Computed values

We ran HSE06 on MgNi₂Ga (space group Pm-3m) (remark: doubtful: it includes the strain energy of another functional's geometry) and found that its E_f is -0.35 eV per atom.

We ran r2SCAN on Nb₂MoNi (space group P4/mmm) and found that its E_f is -0.09 eV per atom.

We ran PET-OMat-S (machine-learned potential) on Mg₂ScAu₂Ga₂ (space group R-3m) and found that its E_f is -0.54 eV per atom.

We ran HSE06 on Ba2CaMgCd2Bi2As2 (space group Cm) and found that its E_f is -0.84 eV per atom.

We ran PET-MAD-S 1.6 (machine-learned potential) on Zr₂ZnC (space group P6₃/mmc) and found that its E_f is -0.65 eV per atom.

When ordered Mg₀.₅Zn₀.₅PbTe₂ (space group P3m1) is calculated with PET-OMAD-S (machine-learned potential), the E_f is -0.33 eV per atom.

When AgAuNiBi (space group P3m1) is calculated with RPA@r2SCAN (remark: doubtful: it includes the strain energy of another functional's geometry), the E_f is 0.33 eV per atom.

When Rh₃CuAl₄ (space group P4/mmm) is calculated with r2SCAN, the E_f is -0.94 eV per atom.

We ran LDA on ordered SrAu₅Al₀.₅Ga₀.₅ (space group P-4m2) (remark: doubtful: it includes the strain energy of another functional's geometry) and found that its E_f is -0.47 eV per atom.

When Li₂MgCl₄ (space group Cmmm) is calculated with PET-MAD-S 1.6+D3(BJ) (machine-learned potential), the E_f is -2.18 eV per atom.

When HfFeSi (space group P4/nmm) is calculated with PBEsol, the E_f is -0.78 eV per atom.

When C₁₆H₁₆N₂O₄ (space group P-1) is calculated with r2SCAN (remark: doubtful: it includes the strain energy of another functional's geometry), the E_f is -0.26 eV per atom.

We ran vdW-DF-C09 on Cd₂ScPd₃ (space group P4/mmm) and found that its E_f is -0.66 eV per atom.

We ran LDA on C₉H₃F₂NO₂S (space group C2/c) (remark: doubtful: it includes the strain energy of another functional's geometry) and found that its E_f is -0.28 eV per atom.

When TaTcIrAl (space group P-43m) is calculated with r2SCAN, the E_f is -0.79 eV per atom.

When PbGeAs₂ (space group Fdd2) is calculated with PET-OMat-S (machine-learned potential) (remark: doubtful: it relaxed to a cell whose proportions differ from the given one's by over 8%), the E_f is 0.02 eV per atom.

We ran MS2 on B20 PtAl (space group P213) (remark: doubtful: it includes the strain energy of another functional's geometry) and found that its E_f is -1.06 eV per atom. In experiments on it, the formation enthalpy is -47.95 kcal/mol, or -1.04 eV/atom (298 K).

When Fe3Si (space group Fm-3m) (spins ferromagnetic) is calculated with rev-vdW-DF2 (remark: doubtful: it includes the strain energy of another functional's geometry), the E_f is -0.33 eV per atom. Measurements on Fe3Si (Fm-3m) find a formation enthalpy of -93.8 kJ/mol, or -0.243 eV/atom (298 K).

When IrNi₅CuPd (space group Immm) is calculated with MACE-MPA-0 (machine-learned potential), the E_f is 0.04 eV per atom.

When MgCd₂Sc₆Al₃ (space group C2/m) is calculated with r2SCAN+SOC, the E_f is -0.38 eV per atom.

When Mg2NiLi (space group Fm-3m) is calculated with LDA, the E_f is -0.11 eV per atom.

We ran r2SCAN+D3(BJ)-ATM on ReMo₃S₈ (space group Imm2) (remark: doubtful: it includes the strain energy of another functional's geometry) and found that its E_f is -0.91 eV per atom.

When Ta₂CrCu (space group P4/mmm) is calculated with PET-OMat-S (machine-learned potential), the E_f is 0.05 eV per atom.

When C₁₄H₈Se₂ (space group P2₁/c) is calculated with rVV10, the E_f is 0.01 eV per atom.

We ran RPA@r2SCAN on Al3MoRu2 (space group P4/mmm) and found that its E_f is -0.47 eV per atom.

We ran MACE-MPA-0 (machine-learned potential) on Nb₅Se₃S (space group Cm) and found that its E_f is -0.75 eV per atom.

We ran LAK on Al₄ZrGeO₁₀ (space group Amm2) (remark: doubtful: it includes the strain energy of another functional's geometry) and found that its E_f is -3.07 eV per atom.

We ran r2SCAN on CdPtSn (space group F-43m) and found that its E_f is -0.44 eV per atom.

When CsNa₂Bi (space group R3m) is calculated with r2SCAN, the E_f is -0.49 eV per atom.

When MnPt5Sb (space group P4/mmm) is calculated with PBEsol, the E_f is -0.31 eV per atom.

When ordered Hf₀.₅Ti₀.₅Si₂C₃ (space group Cm) is calculated with PBEsol, the E_f is -0.09 eV per atom.

We ran PBEsol on W₂Mo₂CrC₅ (space group Cm) and found that its E_f is -0.17 eV per atom.